RPBE gives the (0001) rhombohedral Li4Mg7Co2Ni12Cu4Bi16 surface (space group R-3m) a DFT (RPBE) adsorption energy for H* of -0.40 eV.
RPBE predicts that the (001) tetragonal ScTiN surface (space group P4/nmm) (slab: large) has a DFT (RPBE) adsorption energy for H* of -0.69 eV, a DFT (RPBE) adsorption energy for S* of -3.98 eV and a ΔE_H* − ΔE_S* (RPBE) of 3.30 eV.
RPBE gives the (001) orthorhombic NiBi3 surface (space group Pnma) (slab: large) a DFT (RPBE) adsorption energy for H* of 0.72 eV.
RPBE gives the (001) tetragonal LaPb7 surface (space group P4/mmm) a DFT (RPBE) adsorption energy for H* of 0.65 eV, an E_ads of CO (RPBE) of -0.01 eV and a RPBE ΔΔE_ads (H − CO) of 0.66 eV.
RPBE predicts that the (0001) rhombohedral TlHf21Sb13N15 surface (space group R3) (slab: large) has a DFT (RPBE) adsorption energy for H* of -0.28 eV.
RPBE predicts that the (001) tetragonal Mn3Pd5CuPb surface (space group P4/mmm) has a DFT (RPBE) adsorption energy for H* of -0.08 eV.
RPBE gives the (112) tetragonal Cu6GaGe surface (space group P4/mmm) (slab: large) a DFT (RPBE) adsorption energy for H* of -0.12 eV, a DFT (RPBE) adsorption energy for S* of -0.84 eV and a ΔE_H* − ΔE_S* (RPBE) of 0.71 eV.
RPBE predicts that the (10-14) rhombohedral CrTiN2 surface (space group R-3m) (slab: large) has a DFT (RPBE) adsorption energy for H* of 0.24 eV, an E_ads of OH (RPBE) of -0.51 eV and a RPBE ΔΔE_ads (H − OH) of 0.75 eV.